{"formula": "BiIMg2", "sg": "R-3m", "xc": "GGA-PBE", "total magnetic moment per atom [μB/atom]": 0.0}